* In2Ir3Ti2 in R-3m: r2SCAN imaginary part of the dielectric constant due to interband transitions at 0.5 eV 27, imaginary part of the dielectric constant due to interband transitions at 0.75 eV 22, imaginary part of the dielectric constant due to interband transitions at 1 eV 21, imaginary part of the dielectric constant due to interband transitions at 1.25 eV 17, imaginary part of the dielectric constant due to interband transitions at 1.5 eV 15, imaginary part of the dielectric constant due to interband transitions at 2 eV 17
* VRhPdCu in P4mm: r2SCAN V 3d partial density of states at the Fermi level per eV per V atom 0.75, Rh 4d partial density of states at the Fermi level per eV per Rh atom 0.20, Pd 4d partial density of states at the Fermi level per eV per Pd atom 0.15, Cu 3d partial density of states at the Fermi level per eV per Cu atom 0.053
* La2Co2Ga in P4/mbm: r2SCAN net spin moment 0.0 μB per atom
* BaRh2Zn in R3m: r2SCAN imaginary part of the dielectric constant due to interband transitions at 0.5 eV 22, imaginary part of the dielectric constant due to interband transitions at 0.75 eV 27, imaginary part of the dielectric constant due to interband transitions at 1 eV 23, imaginary part of the dielectric constant due to interband transitions at 1.25 eV 18, imaginary part of the dielectric constant due to interband transitions at 1.5 eV 15, imaginary part of the dielectric constant due to interband transitions at 2 eV 15
* Tl2CsSb2Cl9 in P-3m1: HSE06 computed E_gap 2.7 eV
* IrRu4Co in Amm2, 99Ru Mössbauer spectrum: r2SCAN average Mössbauer isomer shift (IS) referenced to ruthenium metal -0.01 mm/s
* Tl2SeCl6 in Fm-3m: r2SCAN with spin–orbit coupling spin splitting of the valence band 0.00 meV, valence-band spin-splitting coefficient α 0.00 eV Å, conduction band spin-splitting energy 0.00 meV, conduction-band spin-splitting constant α 0.00 eV Å
* lomonosovite (Na5Ti2Si2O13P): HSE06 computed direct band gap 4.43 eV, bandgap calculated with spin–orbit coupling (SOC) 4.39 eV
* C12H16Cl2O2 in P21/c: r2SCAN+rVV10 electron DOS mass mde 11 m0, effective density of states for electrons at T = 300 K 9e+20 per cm³, energy difference between the first and second conduction bands 0.00 eV, hole effective mass mh* 9.6 m0, valence band DOS mass 11 m0, effective density of states in the valence band at 300 K 8.9e+20 per cm³
* C12H19NO4 in P2_1: r2SCAN+rVV10 formation energy from the elements -0.3 eV atom⁻¹
* CoMnTaTi in F-43m: r2SCAN formation energy from the elements -0.2 eV atom⁻¹
* NiThP2O8 in P-3m1: HSE06 computed E_gap 6.0 eV
* Ga3PdRu2Sc3 in P-62m: r2SCAN mean Sc Bader volume 10.7 Å3, mean Ru Bader volume 23.6 Å3, mean Pd Bader volume 20.6 Å3, mean Ga Bader volume 16.9 Å3
* RhTi4Zr in C2/m: r2SCAN net spin moment 0.0 μB per atom
* Zr6O2N in Pnnm: r2SCAN mean Zr Bader volume 18.2 Å3, mean O Bader volume 10.8 Å3, mean N Bader volume 12.2 Å3
* TaO2 in I41/amd: r2SCAN ρλ along the worst axis 65.4 ×10⁻¹⁶ Ω m²
* Ba5InBr5 in C2/m: r2SCAN+rVV10 4p-projected electron count per Br site in the occupied bands 5.8, band center ε_4p − EF of occupied Br states -5.58 eV
* CoZnSr2O2S2 in P3m1: r2SCAN ratio of bulk to shear moduli (K/G) 2.07, longitudinal elastic wave velocity (vl) 5.16 km s⁻¹, transverse sound velocity 2.80 km s⁻¹, average elastic wave velocity vm 3.12 km s⁻¹, TD 349 K, amorphous limit of the lattice thermal conductivity 0.85 W m⁻¹ K⁻¹
* AlRuY in Pnma: r2SCAN formation energy from the elements -0.6 eV atom⁻¹
* Ba3CaSn2 in Ibam: r2SCAN computed Eg^dir (with SOC) 0.24 eV
* Sc3GeN2 in P6_3/mmc: HSE06 computed E_gap 0.0 eV
* PuAg3Br2F6 in C2/m: HSE06 computed direct band gap 0.59 eV
* Al2ZnLa4 in R-3m: r2SCAN imaginary part of the dielectric constant due to interband transitions at 3 eV 12, imaginary part of the dielectric constant due to interband transitions at 5 eV 3.9
* zirconium(IV) pyrophosphate in P2_1/c: r2SCAN mean Zr Bader volume 10.0 Å3, mean P Bader volume 2.8 Å3, mean O Bader volume 17.2 Å3